Calculated properties

intermetallic Fe4Co3 (R3), at 10 gigapascals by DFT-PBEsol => density of states within about 0.2 eV of the Fermi energy 1.454 states/eV per atom, spin polarization around the Fermi energy -1.77 %, maximum site-projected spin moment 2.231 μB
B2NSb (P3m1) by DFT-r2SCAN => density of states within about 0.2 eV of the Fermi energy 0.222 states/eV per atom
intermetallic Ag4Bi (Ccce) by DFT-r2SCAN => density of states within about 0.2 eV of the Fermi energy 0.301 states/eV per atom
lithium cobalt gallium oxide LiCo2GaO4 (C2/m), under biaxial strain of +3% in the (001) plane, other dimensions fixed by DFT-PBEsol (remark: doubtful) => density of states within about 0.2 eV of the Fermi energy 0.076 states/eV per atom
lanthanum scandium nitride La3ScN (Pm-3m) by DFT-PBEsol => density of states within about 0.2 eV of the Fermi energy 1.106 states/eV per atom
InWO2 (R-3m) by DFT-PBE => density of states within about 0.2 eV of the Fermi energy 0.442 states/eV per atom
titanium vanadium oxide TiVO4 (I-4m2), under biaxial strain of +0.75% in the (110) plane by DFT-PBE => density of states within about 0.2 eV of the Fermi energy 0.508 states/eV per atom, spin polarization around the Fermi energy 95.03 %, maximum site-projected spin moment 0.962 μB
strontium ruthenium tin oxide Sr2RuSnO6 (C2/m) by r2SCAN+rVV10 => density of states within about 0.2 eV of the Fermi energy 0.427 states/eV per atom, spin polarization around the Fermi energy -99.99 %, maximum site-projected spin moment 1.491 μB
VFe2Sn (Fm-3m) by DFT-PBEsol (remark: not the ground state) => density of states within about 0.2 eV of the Fermi energy 1.059 states/eV per atom, mean Fermi speed 1.430 10⁵ m/s, spin polarization around the Fermi energy 75.83 %, elastic constant C11 211.3 GPa, elastic constant C12 218.2 GPa, elastic constant C44 69.68 GPa
ordered Hf0.5Zr0.25Ti0.25Si (Pm), under biaxial strain of -1.6% in the (010) plane by DFT-PBE => density of states within about 0.2 eV of the Fermi energy 0.244 states/eV per atom, energy relative to the unstrained structure 7.790 meV per atom, average in-plane stress (σ_xx + σ_yy)/2 (tensile > 0) -4.754 GPa
tantalum titanium carbide TaTi2C3 (Immm), shear strain of +2.25% between the [001] and [100] directions by vdW-DF => density of states within about 0.2 eV of the Fermi energy 0.275 states/eV per atom
Ge3C (P2/m), under biaxial strain of +2.4% in the (001) plane, other dimensions fixed by DFT-PBE => density of states within about 0.2 eV of the Fermi energy 0.170 states/eV per atom, energy relative to the unstrained structure 10.96 meV per atom, average in-plane stress (σ_xx + σ_yy)/2 (tensile > 0) 3.785 GPa